Simulation summary

Compound  Symmetry  System  Method  Result
NiPt3GeSi3  Pm  -3.6% biaxial strain in the (010) plane  PBE  maximum first-shell bond length around nickel 2.937 Å; strain along the (010) plane normal 4.094 %
Ni4GeSi3  Pm  +0.75% uniaxial strain along [001]  LDA  maximum first-shell bond length around nickel 2.732 Å; average transverse strain -0.219 %